At the r2SCAN level, the (11-20) surface of Cs2PbF6 (P-3m1) (9.6 Å film) shows a surface energy of 0.30 J/m².

According to PBEsol, Ga<sub>2</sub>Al<sub>2</sub>PSb<sub>3</sub> (010) (#8) (slab thickness = 6.3 Å) has a surface energy of 0.64 J/m².

According to PBEsol, VPtGa (100) (#107) (slab thickness = 9.7 Å) has a surface energy of 2.20 J/m².

At the r2SCAN+rVV10 level, the (100) surface of ScNiCu (Cmcm) (3.9 Å film) shows a surface energy of 1.96 J/m².

At the r2SCAN+D3(BJ) level, SrHOBr (11-20) (#186) (slab thickness = 10.4 Å) shows a surface energy of 0.54 J/m².

According to PET-MAD-S 1.6 (machine-learned potential), Cs<sub>2</sub>KIrF<sub>6</sub> (110) (#225) (slab thickness = 6.4 Å) has a surface energy of 0.43 J/m².

At the HSE06 level, YScCr<sub>2</sub>O<sub>8</sub> (100) (#119) (slab thickness = 3.5 Å) (remark: doubtful: it includes the strain energy of another functional's geometry) shows a surface energy of 0.58 J/m².

At the SevenNet-0 (machine-learned potential) level, Y<sub>2</sub>IrSi<sub>2</sub> (100) (#127) (slab thickness = 12.9 Å) shows a surface energy of 1.13 J/m².

According to MACE-MPA-0 (machine-learned potential), the (110) surface of Mg3Sc4Cu (P4/mmm) (9.2 Å film) has a surface energy of 1.03 J/m².

According to r2SCAN, MgBeZn<sub>2</sub>Te<sub>4</sub> (11-20) (#156) (slab thickness = 8.5 Å) has a surface energy of 0.25 J/m².

According to mBEEF, AlB2-type vanadium diboride (10-11) (#191) (slab thickness = 3.9 Å) (remark: doubtful: it includes the strain energy of another functional's geometry) has a surface energy of 2.48 J/m².

According to PBEsol, La<sub>2</sub>YSc (11-20) (#160) (slab thickness = 3.5 Å) has a surface energy of 1.11 J/m².

According to r2SCAN, LaRuSi<sub>2</sub> (010) (#11) (slab thickness = 8.2 Å) has a surface energy of 1.47 J/m².

At the r2SCAN level, the (001) surface of ScAg2Zn (Cmcm) (6.9 Å film) shows a surface energy of 1.25 J/m².

At the SCAN+rVV10 level, the (001) surface of BaPd4Ge4 (I4/m) (4.8 Å film) (remark: doubtful: it includes the strain energy of another functional's geometry) shows a surface energy of 0.89 J/m².

At the AM05 level, ordered Mg<sub>0.5</sub>Hg<sub>0.5</sub>S (010) (#33) (slab thickness = 12.2 Å) (remark: doubtful: it includes the strain energy of another functional's geometry) shows a surface energy of 0.37 J/m².

At the PET-OMat-S (machine-learned potential) level, Pd<sub>3</sub>AgTe (010) (#11) (slab thickness = 9.4 Å) shows a surface energy of 0.61 J/m².

According to optB88-vdW, the (001) surface of W6Ag (C2/m) (10.5 Å film) (remark: doubtful: it includes the strain energy of another functional's geometry) has a surface energy of 4.25 J/m².

According to PBEsol, the (001) surface of AuAgSn2 (P21/m) (21.1 Å film) has a surface energy of 0.55 J/m².

At the PBEsol level, the (001) surface of CdTe (Pbca) (8.0 Å film) shows a surface energy of 0.26 J/m².

At the r2SCAN level, Pb<sub>3</sub>S<sub>2</sub>Se (010) (#11) (slab thickness = 6.0 Å) shows a surface energy of 0.14 J/m².

At the r2SCAN level, LaRuZn (10-10) (#189) (slab thickness = 18.0 Å) shows a surface energy of 1.06 J/m².

According to MS-PBEl, tetragonal CePdAl<sub>3</sub> (100) (slab thickness = 4.3 Å) (remark: doubtful: it includes the strain energy of another functional's geometry) has a surface energy of 1.42 J/m².

According to MACE-MPA-0 (machine-learned potential), the (100) surface of Sc3Zn7Ga2 (C2/m) (4.2 Å film) has a surface energy of 1.02 J/m².